First-principles data

r²SCAN+rVV10//rev-vdW-DF2 predicts that the reaction HI* → H* + I* on Ru(0001) precovered with 1.9 (MeCp) per nm² (surface cell area 1.59 nm²) (remark: the same calculation in rev-vdW-DF2 missed its lab check on clean surfaces' barriers; any barrier to entering the layer is left out) has an energy of the activated complex relative to the reactant in the gas phase of -0.68 eV.

RPBE//rev-vdW-DF2 predicts that the loss of one H atom from adsorbed CH3CH2OH to the Mo(110) surface, leaving CH2CH2OH* and H*, at a PF3 precoverage of 3.6 per nm² (surface cell area 1.12 nm²) (remark: any barrier to entering the layer is left out) has an energy of the activated complex relative to the reactant in the gas phase of 0.69 eV.

optB88-vdW//rev-vdW-DF2 predicts that the reaction Rh(EtCp)(chd)* → Rh(EtCp)* + chd* on Rh(211) precovered with 7.9 NH per nm² (1.78 nm² cell, chd: 1,3-cyclohexadiene) (remark: the same calculation in rev-vdW-DF2 missed its lab check on clean surfaces' barriers; any barrier to entering the layer is left out) has an energy of the activated complex relative to the reactant in the gas phase of -0.23 eV.

RPBE//rev-vdW-DF2 gives the reaction CH3CH2I* → CH2CH2I* + H* on Ir(111) precovered with 11.6 F per nm² (1.03 nm² cell) (remark: any barrier to entering the layer is left out) an energy of the activated complex relative to the reactant in the gas phase of 0.42 eV.